{"formula": "Cd4Al6O12S", "sg": "I-43m", "case": "neutral Cd-on-Al antisite, 46-atom cell, from the pure elements", "xc": "SevenNet-l3i5 (machine-learned potential)", "formation energy [eV]": 7.42}
{"formula": "Al₆Ti₇", "sg": "R3̄m", "case": "Ti_Al⁰, supercell of 52 atoms, under aluminum-rich conditions", "xc": "BEEF-vdW", "remark": "doubtful: it includes the strain energy of another functional's geometry", "formation energy [eV]": 1.86}
{"formula": "RhCuF₆", "sg": "R3̄", "case": "Hᵢ⁰, pure-element reservoirs, 32-atom supercell", "xc": "r2SCAN-L", "remark": "doubtful: it includes the strain energy of another functional's geometry", "formation energy [eV]": -1.00}
{"formula": "Mo3Ru", "sg": "Pm-3n", "case": "neutral Mo-on-Ru antisite, 32-atom cell, Ru-rich", "xc": "r2SCAN", "formation energy [eV]": 0.04}